Relaxed structures from a DFT study of Tl on Si's site at the 90° Shockley partial in Si (Fd-3m)

They can include metastable forms and reference structures, such as a clean host or a free molecule. Learned potentials proposed many of the starting structures, and made any amorphous part.

The defect in the dipole's cell (Si575Tl, charge -1), relaxed in r2SCAN:
576
Lattice="18.8433 -18.9121 -0.0004 21.0148 18.9121 -0.0003 0 0 15.3992" pbc="T T T"
Si 23.084 -12.989 0.045
Si 18.667 -12.205 0.042
Si 25.256 -12.155 0.035
Si 11.95 -9.82 0.035
Si 14.18 -9.024 0.001
Si 9.704 -5.784 0.049
Si 30.713 5.95 0.047
Si 26.256 9.059 0
Si 28.494 9.866 0.034
Si 15.17 12.169 0.036
Si 21.754 12.211 0.042
Si 17.346 12.995 0.046
Si 21.011 -16.15 0.106
Si 16.552 -15.355 0.097
Si 16.452 -12.993 0.051
Si 7.472 -6.65 0.054
Si 9.694 -3.369 0.069
Si 31.78 -2.864 0.129
Si 5.065 -2.744 0.112
Si 35.355 2.752 0.114
Si 8.648 2.899 0.128
Tl 30.687 3.347 0.099
Si 4.342 3.571 0.104
Si 32.953 6.708 0.054
Si 23.969 13 0.051
Si 17.248 15.344 0.104
Si 23.87 15.36 0.097
Si 19.421 16.161 0.107
Si 37.944 -0.393 0.2
Si 2.481 0.405 0.199
Si 4.738 -0.389 0.264
Si 35.685 0.394 0.266
Si 31.352 -0.576 0.539
Si 9.089 0.621 0.533
Si 29.067 -0.602 1.409
Si 11.359 0.63 1.422
Si 15.742 -0.394 1.687
Si 18.003 0.395 1.748
Si 24.664 0.403 1.69
Si 26.371 -5.921 1.839
Si 26.435 -3.582 1.797
Si 13.147 -3.47 1.823
Si 19.897 -3.541 1.823
Si 28.651 -2.886 1.779
Si 15.448 -2.739 1.816
Si 22.131 -2.737 1.812
Si 22.406 -0.387 1.751
Si 18.28 2.745 1.811
Si 24.935 2.754 1.835
Si 11.775 2.911 1.781
Si 20.515 3.549 1.823
Si 27.222 3.471 1.824
Si 13.989 3.597 1.798
Si 14.053 5.935 1.839
Si 15.295 -9.837 1.929
Si 21.947 -9.843 1.916
Si 28.521 -9.795 1.861
Si 17.525 -9.054 1.918
Si 24.143 -9.036 1.905
Si 30.739 -6.785 1.856
Si 17.558 -6.69 1.874
Si 24.165 -6.692 1.862
Si 19.79 -5.9 1.864
Si 13.085 -5.849 1.879
Si 20.63 5.908 1.864
Si 27.342 5.859 1.872
Si 16.259 6.703 1.862
Si 22.863 6.699 1.873
Si 9.686 6.801 1.857
Si 16.282 9.047 1.905
Si 22.899 9.063 1.917
Si 11.905 9.811 1.862
Si 25.131 9.848 1.93
Si 18.479 9.851 1.917
Si 17.699 -16.141 2.03
Si 19.895 -15.348 2.022
Si 13.086 -13.019 1.981
Si 19.786 -12.992 1.972
Si 15.313 -12.21 1.97
Si 21.983 -12.197 1.963
Si 10.812 -9.017 1.961
Si 10.826 -6.615 1.963
Si 32.918 -5.978 1.966
Si 6.316 -5.88 1.985
Si 32.858 -3.647 2.038
Si 6.242 -3.509 2.024
Si 34.998 -2.776 2.043
Si 8.464 -2.646 2.031
Si 5.44 2.771 2.039
Si 7.568 3.663 2.04
Si 7.508 5.995 1.966
Si 29.591 6.677 1.966
Si 29.595 9.065 1.982
Si 18.443 12.204 1.965
Si 25.106 12.22 1.97
Si 20.64 13.002 1.973
Si 20.535 15.358 2.024
Si 22.731 16.153 2.03
Si 1.411 -0.398 2.118
Si 39.018 0.409 2.118
Si 34.221 3.516 2.058
Si 34.64 -0.437 2.223
Si 5.805 0.425 2.213
Si 32.059 2.598 2.159
Si 8.085 -0.308 2.393
Si 32.371 0.279 2.436
Si 12.372 -0.302 3.417
Si 28.054 0.319 3.409
Si 25.757 -0.392 3.584
Si 14.665 0.407 3.587
Si 29.647 -3.749 3.73
Si 16.549 -3.539 3.747
Si 23.204 -3.527 3.739
Si 18.809 -2.751 3.744
Si 25.426 -2.736 3.713
Si 12.023 -2.643 3.74
Si 19.077 -0.4 3.681
Si 21.33 0.407 3.682
Si 14.994 2.75 3.715
Si 28.407 2.66 3.723
Si 17.216 3.539 3.74
Si 10.773 3.76 3.731
Si 18.64 -9.839 3.847
Si 25.226 -9.823 3.834
Si 20.854 -9.046 3.836
Si 27.422 -9.048 3.788
Si 14.196 -6.666 3.808
Si 20.886 -6.687 3.793
Si 27.425 -6.729 3.768
Si 29.643 -6.053 3.769
Si 16.45 -5.901 3.794
Si 23.1 -5.884 3.782
Si 21.588 2.76 3.752
Si 23.841 3.548 3.758
Si 17.323 5.895 3.782
Si 23.969 5.911 3.794
Si 10.78 6.065 3.77
Si 12.999 6.741 3.768
Si 19.538 6.698 3.794
Si 26.228 6.674 3.801
Si 13.002 9.061 3.788
Si 19.572 9.056 3.837
Si 15.199 9.835 3.834
Si 21.787 9.851 3.848
Si 16.46 -12.986 3.901
Si 23.084 -12.989 3.894
Si 18.673 -12.198 3.892
Si 25.256 -12.156 3.885
Si 11.928 -9.848 3.883
Si 14.167 -9.048 3.85
Si 7.468 -6.636 3.913
Si 9.704 -5.781 3.9
Si 9.694 -3.367 3.92
Si 30.753 3.371 3.944
Si 30.721 5.795 3.886
Si 32.95 6.664 3.902
Si 26.255 9.058 3.852
Si 28.486 9.885 3.896
Si 15.17 12.168 3.885
Si 21.754 12.211 3.892
Si 17.345 12.996 3.898
Si 23.969 13 3.901
Si 23.87 15.36 3.947
Si 21.011 -16.149 3.956
Si 16.587 -15.345 3.962
Si 31.778 -2.907 3.988
Si 5.065 -2.744 3.962
Si 2.482 0.405 4.049
Si 35.402 2.764 3.977
Si 8.649 2.899 3.977
Si 4.343 3.571 3.953
Si 17.247 15.346 3.959
Si 19.421 16.16 3.959
Si 4.739 -0.388 4.114
Si 37.954 -0.394 4.054
Si 35.701 0.401 4.118
Si 31.339 -0.636 4.404
Si 9.089 0.621 4.383
Si 29.062 -0.619 5.266
Si 11.358 0.63 5.271
Si 15.739 -0.396 5.537
Si 24.679 0.406 5.534
Si 26.432 -3.584 5.647
Si 28.647 -2.9 5.63
Si 22.415 -0.384 5.597
Si 18 0.395 5.599
Si 11.773 2.911 5.631
Si 13.986 3.597 5.647
Si 28.521 -9.796 5.711
Si 30.739 -6.787 5.706
Si 17.559 -6.691 5.723
Si 24.165 -6.691 5.711
Si 13.083 -5.854 5.729
Si 19.792 -5.899 5.713
Si 26.37 -5.922 5.689
Si 13.146 -3.473 5.672
Si 19.9 -3.54 5.672
Si 15.446 -2.741 5.666
Si 22.137 -2.733 5.66
Si 18.274 2.744 5.664
Si 24.972 2.752 5.662
Si 20.507 3.55 5.678
Si 27.28 3.48 5.661
Si 14.052 5.935 5.688
Si 20.629 5.909 5.714
Si 27.341 5.862 5.724
Si 16.258 6.703 5.711
Si 22.863 6.701 5.724
Si 9.687 6.801 5.707
Si 11.905 9.81 5.712
Si 13.092 -13.019 5.833
Si 19.79 -12.99 5.823
Si 15.319 -12.21 5.82
Si 21.986 -12.195 5.813
Si 15.293 -9.839 5.78
Si 21.949 -9.841 5.766
Si 17.525 -9.054 5.767
Si 10.813 -9.025 5.81
Si 24.144 -9.035 5.754
Si 10.825 -6.619 5.811
Si 32.921 -5.989 5.82
Si 6.313 -5.873 5.84
Si 7.509 5.995 5.816
Si 29.601 6.628 5.803
Si 16.282 9.047 5.754
Si 29.607 9.036 5.808
Si 22.897 9.064 5.768
Si 25.129 9.848 5.78
Si 18.478 9.852 5.767
Si 18.443 12.205 5.816
Si 25.105 12.22 5.821
Si 20.639 13.003 5.824
Si 17.717 -16.139 5.889
Si 19.908 -15.345 5.878
Si 32.862 -3.661 5.897
Si 6.241 -3.504 5.877
Si 34.988 -2.76 5.89
Si 8.464 -2.644 5.881
Si 31.955 2.662 5.898
Si 5.444 2.772 5.887
Si 34.186 3.519 5.874
Si 7.571 3.664 5.889
Si 20.535 15.359 5.875
Si 22.732 16.153 5.88
Si 1.416 -0.398 5.97
Si 39.024 0.41 5.971
Si 34.624 -0.41 6.064
Si 5.807 0.426 6.062
Si 8.086 -0.307 6.243
Si 32.34 0.32 6.25
Si 12.37 -0.304 7.266
Si 28.053 0.314 7.265
Si 25.756 -0.393 7.436
Si 14.662 0.405 7.436
Si 19.081 -0.399 7.528
Si 21.337 0.409 7.528
Si 27.424 -9.046 7.638
Si 20.885 -6.688 7.643
Si 27.427 -6.727 7.618
Si 29.646 -6.051 7.62
Si 16.451 -5.902 7.643
Si 23.099 -5.884 7.631
Si 29.651 -3.746 7.581
Si 16.55 -3.539 7.596
Si 23.204 -3.527 7.589
Si 18.812 -2.75 7.592
Si 25.426 -2.737 7.564
Si 12.022 -2.645 7.589
Si 14.988 2.749 7.565
Si 28.4 2.658 7.585
Si 21.606 2.76 7.592
Si 17.207 3.54 7.589
Si 23.871 3.547 7.594
Si 10.773 3.76 7.582
Si 17.321 5.896 7.632
Si 23.973 5.91 7.642
Si 10.78 6.065 7.62
Si 12.998 6.74 7.618
Si 19.536 6.699 7.643
Si 13.003 9.06 7.639
Si 23.087 -12.988 7.744
Si 18.673 -12.2 7.741
Si 25.258 -12.154 7.735
Si 11.928 -9.85 7.734
Si 18.639 -9.84 7.697
Si 25.228 -9.821 7.684
Si 14.167 -9.049 7.701
Si 20.853 -9.046 7.685
Si 14.196 -6.668 7.658
Si 9.703 -5.786 7.748
Si 30.717 5.797 7.748
Si 26.23 6.673 7.656
Si 19.571 9.056 7.686
Si 26.256 9.056 7.7
Si 15.201 9.831 7.686
Si 21.785 9.852 7.697
Si 28.495 9.859 7.734
Si 15.172 12.163 7.739
Si 21.753 12.212 7.742
Si 17.343 13.001 7.746
Si 21.025 -16.147 7.806
Si 16.563 -15.349 7.797
Si 16.458 -12.988 7.751
Si 7.472 -6.652 7.754
Si 9.693 -3.37 7.769
Si 31.778 -2.888 7.83
Si 5.064 -2.738 7.812
Si 35.364 2.76 7.813
Si 8.648 2.9 7.828
Si 30.734 3.38 7.771
Si 4.353 3.573 7.803
Si 32.95 6.662 7.754
Si 23.968 13.001 7.751
Si 17.242 15.354 7.806
Si 23.87 15.361 7.797
Si 19.419 16.163 7.807
Si 37.948 -0.391 7.9
Si 2.486 0.407 7.899
Si 4.741 -0.385 7.965
Si 35.689 0.403 7.966
Si 31.342 -0.609 8.241
Si 9.089 0.622 8.233
Si 29.066 -0.617 9.122
Si 11.358 0.63 9.122
Si 15.739 -0.396 9.385
Si 22.414 -0.385 9.446
Si 18 0.395 9.445
Si 24.677 0.406 9.386
Si 26.371 -5.922 9.538
Si 26.433 -3.583 9.498
Si 13.146 -3.473 9.521
Si 19.9 -3.54 9.521
Si 28.649 -2.899 9.481
Si 15.446 -2.741 9.514
Si 22.136 -2.734 9.51
Si 18.274 2.744 9.506
Si 24.971 2.752 9.515
Si 11.773 2.912 9.482
Si 27.279 3.479 9.525
Si 13.986 3.597 9.499
Si 20.507 3.55 9.514
Si 14.052 5.935 9.539
Si 15.293 -9.838 9.631
Si 21.949 -9.841 9.615
Si 28.521 -9.796 9.561
Si 17.525 -9.054 9.617
Si 24.144 -9.034 9.604
Si 30.739 -6.788 9.557
Si 17.559 -6.691 9.573
Si 24.166 -6.691 9.561
Si 13.083 -5.854 9.578
Si 19.791 -5.899 9.563
Si 20.629 5.909 9.561
Si 27.341 5.862 9.58
Si 16.258 6.703 9.563
Si 22.863 6.701 9.571
Si 9.687 6.801 9.557
Si 16.282 9.046 9.607
Si 22.897 9.065 9.615
Si 11.905 9.809 9.561
Si 25.129 9.849 9.628
Si 18.478 9.852 9.616
Si 17.717 -16.139 9.721
Si 19.909 -15.345 9.717
Si 13.091 -13.018 9.686
Si 19.79 -12.99 9.672
Si 15.319 -12.21 9.67
Si 21.986 -12.195 9.663
Si 10.813 -9.025 9.661
Si 10.825 -6.619 9.661
Si 32.919 -5.984 9.667
Si 6.314 -5.874 9.679
Si 32.858 -3.653 9.741
Si 6.241 -3.505 9.72
Si 34.986 -2.757 9.741
Si 8.464 -2.644 9.73
Si 31.956 2.661 9.713
Si 5.444 2.772 9.741
Si 34.186 3.52 9.726
Si 7.571 3.664 9.741
Si 7.509 5.995 9.666
Si 29.601 6.627 9.667
Si 29.607 9.036 9.661
Si 18.443 12.205 9.663
Si 25.105 12.221 9.668
Si 20.639 13.003 9.673
Si 20.535 15.359 9.723
Si 22.732 16.154 9.729
Si 1.415 -0.398 9.816
Si 39.023 0.411 9.816
Si 34.621 -0.409 9.917
Si 5.807 0.426 9.914
Si 8.086 -0.307 10.093
Si 32.338 0.323 10.101
Si 12.372 -0.302 11.116
Si 28.049 0.314 11.118
Si 25.753 -0.395 11.288
Si 14.665 0.407 11.286
Si 29.647 -3.753 11.432
Si 16.549 -3.539 11.445
Si 23.202 -3.528 11.439
Si 18.809 -2.751 11.441
Si 25.425 -2.738 11.415
Si 12.023 -2.643 11.438
Si 19.076 -0.4 11.376
Si 21.329 0.407 11.374
Si 14.994 2.75 11.415
Si 28.402 2.655 11.446
Si 21.587 2.76 11.432
Si 17.216 3.539 11.438
Si 23.839 3.549 11.43
Si 10.773 3.76 11.433
Si 18.64 -9.839 11.546
Si 25.225 -9.824 11.534
Si 20.854 -9.046 11.535
Si 27.422 -9.049 11.488
Si 14.196 -6.666 11.508
Si 20.885 -6.688 11.492
Si 27.424 -6.731 11.468
Si 29.643 -6.056 11.47
Si 16.45 -5.901 11.492
Si 23.099 -5.884 11.481
Si 17.323 5.895 11.482
Si 23.969 5.912 11.49
Si 10.78 6.065 11.47
Si 12.998 6.742 11.469
Si 19.538 6.698 11.492
Si 26.227 6.676 11.51
Si 13.002 9.061 11.489
Si 19.572 9.056 11.535
Si 26.254 9.06 11.548
Si 15.199 9.836 11.536
Si 21.787 9.851 11.546
Si 16.586 -15.346 11.632
Si 16.46 -12.986 11.601
Si 23.084 -12.99 11.595
Si 18.673 -12.198 11.591
Si 25.256 -12.157 11.585
Si 11.928 -9.848 11.586
Si 14.167 -9.048 11.551
Si 7.469 -6.638 11.595
Si 9.704 -5.781 11.597
Si 9.694 -3.367 11.618
Si 30.751 3.368 11.599
Si 30.72 5.793 11.608
Si 32.949 6.663 11.606
Si 28.487 9.883 11.573
Si 15.17 12.169 11.588
Si 21.754 12.211 11.591
Si 17.345 12.997 11.593
Si 23.969 13 11.6
Si 23.87 15.36 11.646
Si 21.011 -16.149 11.656
Si 31.772 -2.895 11.676
Si 5.065 -2.744 11.661
Si 37.95 -0.393 11.746
Si 2.482 0.405 11.749
Si 35.4 2.766 11.651
Si 8.649 2.9 11.679
Si 4.343 3.57 11.654
Si 17.246 15.348 11.651
Si 19.421 16.161 11.655
Si 4.739 -0.388 11.814
Si 35.698 0.405 11.813
Si 31.336 -0.62 12.088
Si 9.09 0.621 12.084
Si 29.055 -0.619 12.978
Si 11.359 0.63 12.972
Si 15.742 -0.394 13.235
Si 24.663 0.403 13.233
Si 26.43 -3.587 13.349
Si 28.646 -2.901 13.33
Si 22.405 -0.387 13.293
Si 18.003 0.395 13.297
Si 24.933 2.754 13.34
Si 11.775 2.911 13.331
Si 13.989 3.597 13.348
Si 28.521 -9.795 13.411
Si 30.739 -6.785 13.408
Si 17.558 -6.69 13.422
Si 24.163 -6.694 13.411
Si 19.79 -5.9 13.412
Si 26.369 -5.925 13.388
Si 13.085 -5.849 13.428
Si 13.148 -3.469 13.371
Si 19.896 -3.541 13.37
Si 15.448 -2.739 13.364
Si 22.131 -2.737 13.359
Si 18.28 2.744 13.359
Si 20.515 3.549 13.37
Si 27.216 3.476 13.351
Si 14.053 5.935 13.389
Si 20.63 5.909 13.412
Si 27.341 5.862 13.429
Si 16.259 6.703 13.412
Si 22.863 6.7 13.422
Si 9.686 6.801 13.407
Si 11.905 9.811 13.412
Si 13.087 -13.018 13.539
Si 19.786 -12.992 13.523
Si 15.314 -12.21 13.52
Si 21.983 -12.197 13.513
Si 15.295 -9.837 13.481
Si 21.946 -9.843 13.465
Si 17.525 -9.053 13.466
Si 10.813 -9.017 13.51
Si 24.142 -9.037 13.454
Si 10.826 -6.615 13.509
Si 32.918 -5.976 13.518
Si 6.316 -5.88 13.533
Si 32.051 2.608 13.458
Si 34.213 3.516 13.545
Si 7.508 5.995 13.516
Si 29.592 6.675 13.504
Si 16.282 9.047 13.455
Si 22.899 9.063 13.466
Si 29.597 9.063 13.489
Si 25.131 9.849 13.479
Si 18.479 9.851 13.466
Si 18.443 12.204 13.513
Si 25.106 12.22 13.519
Si 20.64 13.003 13.523
Si 17.7 -16.141 13.579
Si 19.895 -15.348 13.573
Si 32.858 -3.644 13.593
Si 6.242 -3.509 13.573
Si 34.997 -2.771 13.587
Si 8.464 -2.645 13.58
Si 5.44 2.771 13.589
Si 7.568 3.663 13.591
Si 20.535 15.358 13.573
Si 22.731 16.153 13.579
Si 1.41 -0.398 13.667
Si 39.017 0.41 13.667
Si 34.637 -0.43 13.755
Si 5.806 0.425 13.763
Si 8.085 -0.308 13.942
Si 32.373 0.31 13.922
Si 12.373 -0.303 14.966
Si 27.979 0.276 14.965
Si 25.713 -0.432 15.137
Si 14.666 0.407 15.136
Si 19.081 -0.397 15.228
Si 21.335 0.409 15.228
Si 27.423 -9.045 15.338
Si 20.878 -6.696 15.343
Si 27.428 -6.725 15.318
Si 29.647 -6.044 15.32
Si 16.458 -5.891 15.343
Si 23.09 -5.897 15.331
Si 29.657 -3.738 15.282
Si 16.554 -3.531 15.296
Si 23.185 -3.545 15.289
Si 25.4 -2.763 15.265
Si 18.814 -2.747 15.292
Si 12.023 -2.644 15.289
Si 28.215 2.595 15.27
Si 14.995 2.75 15.265
Si 21.602 2.761 15.292
Si 17.217 3.539 15.289
Si 23.861 3.547 15.294
Si 10.773 3.76 15.282
Si 17.324 5.896 15.331
Si 23.97 5.91 15.342
Si 10.78 6.065 15.32
Si 12.999 6.741 15.318
Si 19.539 6.698 15.342
Si 13.003 9.061 15.339
Si 18.635 -9.844 15.397
Si 25.227 -9.822 15.384
Si 20.849 -9.052 15.385
Si 14.206 -6.651 15.357
Si 26.225 6.677 15.356
Si 19.573 9.056 15.386
Si 15.2 9.835 15.384
Si 21.787 9.85 15.397
